DFT results

HISS run on Si4O5N2/Si(001), Si dangling bond (backed by three Si, a centre of the Pb family) with added S near the interface, in the silicon, 0.9 Å away from interface 1 (remark: one site in one model; one charge is only metastable; a lower structure may be missing; the passivant also bonds to other atoms; a nearby site is lower; a lower state of another sort isn't counted; includes a wider rearrangement of the stack; the same calculation in HSE06 missed its lab check) finished: Et − Ev (+1/0), Si = 2.00 eV